| compound | system | functional | remark | local band energy relative to E$_{F}$ in cation plane 1, with the defect minus without [eV] | local band energy relative to E$_{F}$ in cation plane 2, with the defect minus without [eV] | local band energy relative to E$_{F}$ in cation plane 3, with the defect minus without [eV] | local band energy relative to E$_{F}$ in cation plane 4, with the defect minus without [eV] | local band energy relative to E$_{F}$ in cation plane 5, with the defect minus without [eV] | local band energy relative to E$_{F}$ in cation plane 6, with the defect minus without [eV] |
|---|---|---|---|---|---|---|---|---|---|
| orthorhombic (Pca2_1) Hf$_{0.5}$Zr$_{0.5}$O$_{2}$(001) ferroelectric capacitor with Ti-terminated TiN(111) electrodes at zero bias | 8 cation planes thick, ordered alloy, rock-salt TiN strained to fit the film, abrupt single-domain model, polarization counted from cubic fluorite, polarized from bottom to top, with one added H atom between cation planes 6 and 7 from the bottom, one per 79 Å², neutral cell, planes counted from the interface that the polarization points away from | r²SCAN+rVV10 | not checked against measurements; the film became distorted at an interface | -0.01 | -0.03 | -0.04 | -0.05 | -0.07 | -0.12 |